Computed values

compound, symmetry, method, bulk modulus [GPa]
NaCrSe2, P-3m1, GGA-PBEsol, 53